compound  case  functional  substitution energy [eV]
CrB-type ScSi  substitutional W on the Sc site (W_Sc), 1 of 14 replaced  PET-OMat-S (machine-learned potential)  2.00